At the r2SCAN meta-GGA level, VTl2F4 (I4/mmm, no. 139) (-1% biaxial strain in the (110) plane) shows a strain normal to the (110) plane of 1.110 %.